Si(100)-(2×1) with every dimer capped by one OH and one H, the OH groups aligned on one side of the row, Si atom (bonded to 2 H, and to O of the surface) of intact adsorbed SiH2, at a coverage of 0.85/nm² by r²SCAN+rVV10 (remark: the surface is metastable, as it has a lower form; at best metastable, as a reacted form is lower) → interatomic distance between bonded Si and H atoms 1.51 Å, adsorbate–surface Si–O bond length 1.89 Å, z − z(top heavy atom of the adsorbate-free surface) 1.3 Å
bare W(110), Si atom (bonded to H, and to 3 W of the surface) of intact adsorbed SiH4, coverage 0.88 per nm² by r²SCAN+rVV10 (remark: partly dissociated, with a bond stretched by over 18%; at best metastable, as a reacted form is lower) → interatomic distance between bonded Si and H atoms 1.48 Å, shortest Si–W_surf bond distance 2.51 Å, longest Si–W(surf) bond length 2.59 Å, z − z(top heavy atom of the adsorbate-free surface) 1.9 Å